## Ge₆O [P-31m, #162]
PET-OMat-S (machine-learned potential) results
lowest optical phonon frequency at Γ (imaginary shown as negative): -203.8 cm^-1

## CoCu₄ [P4₂/m, #84]
EAM (force field) results
lowest optical phonon frequency at Γ (imaginary shown as negative): 121.4 cm^-1

## TaCo₆Ag₅ [Cmmm, #65]
EAM (force field) results
remark: doubtful: it relaxed to a cell whose proportions differ from the given one's by over 8%
lowest optical phonon frequency at Γ (imaginary shown as negative): 79.57 cm^-1

## InGa₃P₃Sb [P3m1, #156]
BEEF-vdW results
lowest optical phonon frequency at Γ (imaginary shown as negative): 50.08 cm^-1